We ran r²SCAN+rVV10 on monoclinic CuMoCl5 in C2/m, no. 12 and found that its formation energy is -1.1 eV per atom.
When monoclinic Pb2CdTeO6 in C2/c, no. 15 is calculated with DFT-r2SCAN, the formation energy is -1.3 eV per atom.
We ran DFT-r2SCAN on Rb2Pt6Hg in P-3m1 and found that its formation energy is 0.2 eV per atom.
When cubic Ho2OsGa6 in Fm-3m, no. 225 is calculated with DFT-r2SCAN, the formation energy is -0.5 eV per atom.
We ran DFT-r2SCAN on BaBe2Si2O7 in Pmn21 and found that its formation energy is -3.2 eV per atom.
We ran r²SCAN+U on monoclinic Ca2VTcO6 in P2_1/c, no. 14 and found that its formation energy is -2.7 eV per atom.
We ran DFT-r2SCAN on monoclinic Tl4WO5 in Cc, no. 9 and found that its formation energy is -1.4 eV per atom.
When rhombohedral Ag3Pd3O8 in R-3m, no. 166 is calculated with DFT-r2SCAN, the formation energy is -0.3 eV per atom.
We ran r²SCAN+U on orthorhombic CoPtO3 in Fddd, no. 70 and found that its formation energy is -0.8 eV per atom.
We ran r²SCAN+U+rVV10 on rhombohedral K2Mn3I8 in R-3m, no. 166 and found that its formation energy is -1.1 eV per atom.
When RaThBr6 in R-3 is calculated with r²SCAN+rVV10, the formation energy is -2.1 eV per atom.
We ran r²SCAN+rVV10 on CuBr2 in P21/c and found that its formation energy is -0.4 eV per atom. Measurements on CuBr2 (C2/m) find a formation enthalpy of -141.8 kJ/mol (298.15 K).
We ran DFT-r2SCAN on tetragonal PbCu2S2 in I4/mmm, no. 139 and found that its formation energy is -0.3 eV per atom.
We ran r²SCAN+rVV10 on orthorhombic PdI2Br in Fddd, no. 70 and found that its formation energy is -0.3 eV per atom.
We ran r²SCAN+rVV10 on monoclinic TlLaSiS4 in P2_1/m, no. 11 and found that its formation energy is -1.4 eV per atom.
We ran DFT-HSE06 on rhombohedral Bi2CoMnO6 in R3, no. 146 and found that its formation energy is -1.3 eV per atom.
We ran r²SCAN+U on orthorhombic U(PO4)Cl in Cmcm, no. 63 and found that its formation energy is -2.9 eV per atom.
When monoclinic Li5Zn4Pb in C2, no. 5 is calculated with DFT-r2SCAN, the formation energy is -0.3 eV per atom.
When tetragonal CsAlCl4 in I-4, no. 82 is calculated with DFT-r2SCAN, the formation energy is -2.1 eV per atom.
We ran r²SCAN+rVV10 on tetragonal KAuCl2 in I4/mcm, no. 140 and found that its formation energy is -1.3 eV per atom.
We ran DFT-r2SCAN on NaSbN2 in I41/amd and found that its formation energy is 0.2 eV per atom.
When tetragonal Mn5Fe2S8 in P-42m, no. 111 is calculated with r²SCAN+rVV10, the formation energy is -0.9 eV per atom.
We ran DFT-r2SCAN on orthorhombic CaOs2B2 in Fddd, no. 70 and found that its formation energy is -0.3 eV per atom.
We ran DFT-PBE on hexagonal Ni3Pt in P6_3/mmc, no. 194 and found that its formation energy is 0.0 eV per atom.